Crystal; Case; Method; Remark; 0 K thermochemical threshold energy [eV]
e⁻ + S2F2 → [SF]⁻ + SF (DEA, gas phase); parent molecule: disulfur difluoride; CCSD(T)//ωB97X-D3(BJ); not checked against measurements; 1.01
the gas-phase dissociative electron attachment e⁻ + S2F2 → SSF⁻ + F; parent molecule: disulfur difluoride; CCSD(T)//ωB97X-D3(BJ); not checked against measurements; 1.11
reaction WO2H(g) + e⁻ → W(O)H(g) + O⁻(g); -; ωB97M-V//ωB97X-D3(BJ); not checked against measurements; 5.75
the gas-phase dissociative electron attachment e⁻ + SeCl(SMe) → SeCl⁻ + SMe; -; B2GP-PLYP-D3(BJ)//ωB97X-D3(BJ); not checked against measurements; 0.03
the gas-phase dissociative ionization e⁻ + Si2H6 → Si2H5⁺ + H + 2 e⁻; -; r2SCAN-D4//ωB97X-D3(BJ); not checked against measurements; 11.43
the gas-phase dissociative electron attachment e⁻ + MoCl5(SH) → MoCl5⁻ + SH; -; B2GP-PLYP-D3(BJ)//ωB97X-D3(BJ); not checked against measurements; -2.82
the gas-phase dissociative ionization e⁻ + SeEt2 → SeEt + C2H5⁺ + 2 e⁻; -; B2GP-PLYP-D3(BJ)//ωB97X-D3(BJ); not checked against measurements; 10.61
gas-phase dissociative electron attachment e⁻ + BMe2(NH3) → BMe(NH3) + CH3⁻; -; B2GP-PLYP-D3(BJ)//ωB97X-D3(BJ); not checked against measurements; 3.71
the gas-phase dissociative electron attachment e⁻ + Si(NMe2)3(OMe) → Si(NMe2)2(OMe) + NMe2⁻; -; ωB97M-V//ωB97X-D3(BJ); not checked against measurements; 3.91
electron-induced heterolytic cleavage C2H3Cl → C2H3⁺ + Cl⁻ in the gas phase; parent molecule: chloroethylene; ωB97M-V//ωB97X-D3(BJ); not checked against measurements; 8.94
gas-phase ion-pair formation e⁻ + ZnCl(hmds) → ZnCl⁻ + hmds⁺ (rearranged) + e⁻; hmds: bis(trimethylsilyl)amido; PBE0-D3(BJ)//ωB97X-D3(BJ); not checked against measurements; 7.35
gas-phase dissociative ionization e⁻ + BMe(NH2) → BMe⁺ + NH2 + 2 e⁻; -; ωB97M-V//ωB97X-D3(BJ); not checked against measurements; 13.28
the gas-phase dissociative electron attachment e⁻ + MoO2FCl → MoOFCl + O⁻; -; B2GP-PLYP-D3(BJ)//ωB97X-D3(BJ); not checked against measurements; 5.12
gas-phase ion-pair formation e⁻ + SiCl2(OMe2) → SiCl2⁻ + Me2O⁺ + e⁻; -; B2GP-PLYP-D3(BJ)//ωB97X-D3(BJ); not checked against measurements; 9.34
reaction CoCl2(AsH3)(g) + e⁻ → CoCl2⁻(g) + AsH3⁺(g) + e⁻; -; r2SCAN-D4//ωB97X-D3(BJ); not checked against measurements; 7.79
gas-phase dissociative electron attachment e⁻ + mmp → CH3OCH2C(CH3)2 + O⁻; parent molecule: 1-methoxy-2-methyl-2-propoxyl radical; CCSD(T)//ωB97X-D3(BJ); not checked against measurements; 2.55
gas-phase dissociative electron attachment e⁻ + CoH(chd) → Co(chd) + H⁻; chd: 1,3-cyclohexadiene; r2SCAN-D4//ωB97X-D3(BJ); "not checked against measurements; a ground state's spin is unsure"; 2.44
reaction TiCl2Br2(g) + e⁻ → TiCl2Br(g) + Br⁻(g); -; PBE0-D3(BJ)//ωB97X-D3(BJ); not checked against measurements; -0.12
process e⁻ + SnH(SiH3) → SnH⁻ + SiH3 (DEA, gas phase); -; r2SCAN-D4//ωB97X-D3(BJ); not checked against measurements; 0.73
gas-phase dissociative ionization e⁻ + SiPh(OMe) → Si(OMe)⁺ + Ph + 2 e⁻; -; PBE0-D3(BJ)//ωB97X-D3(BJ); not checked against measurements; 9.93
gas-phase dissociative ionization e⁻ + SiCl3(acac) → SiCl2(acac) + Cl⁺ + 2 e⁻; acac: acetylacetonato; r2SCAN-D4//ωB97X-D3(BJ); not checked against measurements; 15.85
the gas-phase dissociative electron attachment e⁻ + AsF2Cl → AsFCl + F⁻; -; B2GP-PLYP-D3(BJ)//ωB97X-D3(BJ); not checked against measurements; 1.34
electron-induced heterolytic cleavage BHBr2 → BBr2⁺ + H⁻ in the gas phase; -; B2GP-PLYP-D3(BJ)//ωB97X-D3(BJ); not checked against measurements; 10.88
gas-phase dissociative ionization e⁻ + HfCp2(OMe) → HfCp2 + OCH3⁺ (rearranged) + 2 e⁻; -; B2GP-PLYP-D3(BJ)//ωB97X-D3(BJ); "not checked against measurements; a ground state's spin is unsure"; 12.32
H⁻ + CHCHCN channel in DEA to gaseous CH2=CHCN; parent molecule: acrylonitrile; r2SCAN-D4//ωB97X-D3(BJ); not checked against measurements; 3.93
gas-phase dissociative ionization e⁻ + Sb(vinyl)Cl2 → Sb(vinyl)Cl⁺ + Cl + 2 e⁻; -; CCSD(T)//ωB97X-D3(BJ); not checked against measurements; 11.12
gas-phase ion-pair formation e⁻ + AuMe(PF3) → AuMe⁺ + PF3⁻ + e⁻; -; B2GP-PLYP-D3(BJ)//ωB97X-D3(BJ); not checked against measurements; 11.31
gas-phase dissociative ionization e⁻ + GeHMeCl2 → GeMeCl2 + H⁺ + 2 e⁻; -; B2GP-PLYP-D3(BJ)//ωB97X-D3(BJ); not checked against measurements; 16.93
the gas-phase dissociative electron attachment e⁻ + AlH(OiPr) → Al(OiPr) + H⁻; -; CCSD(T)//ωB97X-D3(BJ); not checked against measurements; 0.70
electron-induced heterolytic cleavage CrOF2 → CrOF⁺ + F⁻ in the gas phase; -; ωB97M-V//ωB97X-D3(BJ); not checked against measurements; 10.93
the gas-phase dissociative electron attachment e⁻ + InMe(OiPr) → InMe + OiPr⁻; -; r2SCAN-D4//ωB97X-D3(BJ); not checked against measurements; 0.33
dissociative (e,2e) reaction of gas-phase GeCl3(NC4H8) leading to neutral GeCl3 and structurally rearranged NC4H8⁺; ligand: pyrrolidino; PBE0-D3(BJ)//ωB97X-D3(BJ); not checked against measurements; 8.17